Calculated properties

| Crystal | Space group | System | Method | Vacuum work function [eV] |
|---|---|---|---|---|
| PtAgCu2(11-20) | R-3m, No. 166 | 4.1 Å slab | GGA-PBEsol | 4.8 |